Computed values

* C$_{32}$H$_{34}$N$_4$O$_{10}$ (P$\bar{1}$): r2SCAN+rVV10 ΔE$_f$ -0.30 eV atom⁻¹
* Fe$_4$Pd$_7$Pt (P$\bar{1}$): DFT (r2SCAN) ΔE$_f$ -0.13 eV atom⁻¹
* K2Hg2TeO6 (C2/m): DFT (r2SCAN) ΔE$_f$ -1.10 eV atom⁻¹
* PtIrS$_4$ (C2/m): r2SCAN+rVV10 ΔE$_f$ -0.42 eV atom⁻¹
* Zr$_6$PdAl$_2$ (P$\bar{6}$2m): DFT (r2SCAN) ΔE$_f$ -0.41 eV atom⁻¹
* KZnInSe3 (P21/m): r2SCAN+rVV10 ΔE$_f$ -0.96 eV atom⁻¹
* YMn₄S₈ (#166): DFT (r2SCAN) ΔE$_f$ -1.11 eV atom⁻¹
* VRh$_2$Pt$_4$ (C2/m): DFT (r2SCAN) ΔE$_f$ -0.31 eV atom⁻¹
* CaMg$_2$Au$_4$Al (R$\bar{3}$m): DFT (r2SCAN) ΔE$_f$ -0.60 eV atom⁻¹
* Ca3In5Br12 (P-62m): r2SCAN+rVV10 ΔE$_f$ -1.43 eV atom⁻¹
* BaScAu (P4/nmm): DFT (r2SCAN) ΔE$_f$ -0.55 eV atom⁻¹
* K$_2$Mg(SeO$_4$)$_2$·6H$_2$O (P2$_1$/c): DFT (r2SCAN) ΔE$_f$ -1.28 eV atom⁻¹
* Hf$_4$FePd$_{15}$ (P4/mmm): DFT (r2SCAN) ΔE$_f$ -0.74 eV atom⁻¹
* NiGaRhO4 (P4122): r2SCAN+U ΔE$_f$ -1.50 eV atom⁻¹
* LaNiC (P$\bar{1}$): DFT (r2SCAN) ΔE$_f$ -0.27 eV atom⁻¹
* CsHgRhCl$_6$ (P312): r2SCAN+rVV10 ΔE$_f$ -1.21 eV atom⁻¹